formula & space group & functional & result \\
\hline
Zn₂MgCl₆ & I2₁2₁2₁, No. 24 & HSE & computed minimum direct band gap 5.77 eV \\
KSnBr₃ (potassium tin tribromide) & Cmcm, No. 63 & r²SCAN+rVV10 & computed Kane parameter E_p for the transition across the lowest direct bandgap 2.01 eV \\